[HSE06] Al5P2AsSb2 (space group R3m): calculated band gap = 0.94 eV